[rev-vdW-DF2] the reaction SiH3CH3* → CH3* + SiH3* on Si-terminated NbSi2(10-12) precovered with 16.3 F per nm², 1.53 nm² cell (remark: this method missed its lab check on clean surfaces' barriers; the layer has a lower arrangement that the search missed; the surface itself rearranges; the layer rearranges into a higher form than its reference, and a lower one may exist; may include a further rebuilding of the surface; a lower path, on which other bonds change too, may exist): Ea,app (from the gas-phase reactant) = 4.29 eV
[rev-vdW-DF2] elementary step *Si2H6 → 2 *SiH3 on Mo(321) in the presence of 3.6 preadsorbed N(CH3)2 species per nm², A = 1.11 nm² (remark: this method missed its lab check on clean surfaces' barriers; the layer rearranges into a higher form than its reference, and a lower one may exist; getting through the layer probably has a higher barrier; only an estimate, as no saddle converged; the top lies below the separated reactants or products): Ea,app (from the gas-phase reactant) = -0.31 eV
[RPBE//rev-vdW-DF2] the reaction Ni(CH2CHCH2)(Cp)* → Ni(CH2CHCH)(Cp)* + H* on Ni/Si-terminated NiSi(111) precovered with 4.3 I per nm², 1.16 nm² cell (remark: the layer rearranges into a higher form than its reference, and a lower one may exist; any barrier to entering the layer is left out): Ea,app (from the gas-phase reactant) = 1.81 eV
[optB88-vdW//rev-vdW-DF2] elementary step MoOCl4* → MoCl4* + O* on the Si termination of Mo3Si(110) at 17.7 nm⁻² Mo precoverage, A = 1.35 nm² (remark: the same calculation in rev-vdW-DF2 missed its lab check on clean surfaces' barriers; the saddle has no imaginary mode on a rigid slab; a reactant or product has no intact minimum): Ea,app (from the gas-phase reactant) = -7.64 eV, difference in gas-referenced transition-state energy between the covered and clean surfaces (covered − clean) = -4.60 eV
[RPBE//rev-vdW-DF2] elementary step Al(CH3)2Cl* → Al(CH3)Cl* + CH3* over the Al termination of Al3Ti(110) in the presence of preadsorbed iodine (6.4 atoms/nm²), A = 1.4 nm² (remark: the layer has a lower arrangement that the search missed; the barrier may be too high, as the path starts above the reactants' lowest state; the surface itself rearranges; counts from the reactant's rearranged layer; the top may be too high, as its layer is in a higher form than the reactant's; DFT didn't follow the whole path): Ea,app (from the gas-phase reactant) = 3.21 eV
[optB88-vdW//rev-vdW-DF2] the reaction CH3CH(CH3)OH* → CH3CH(CH2)OH* + H* on Ru(0001) precovered with 9.8 O per nm², 1.02 nm² cell (remark: the same calculation in rev-vdW-DF2 missed its lab check on clean surfaces' barriers; the barrier may be too high, as the path starts above the reactants' lowest state; any barrier to entering the layer is left out): Ea,app (from the gas-phase reactant) = -0.23 eV
[rev-vdW-DF2] Si3H8* → SiH3SiH2* + SiH3* on the Si-terminated HfSi(210) surface (b < c < a) (remark: this method missed its lab check): Ea,app (from the gas-phase reactant) = -2.46 eV
[RPBE//rev-vdW-DF2] cyclo[CH(CH3)CH2CH2CH2CH2]* → cyclo[C(CH3)CH2CH2CH2CH2]* + H* on the Al-terminated D0_23-ZrAl3(110) surface: Ea,app (from the gas-phase reactant) = 1.86 eV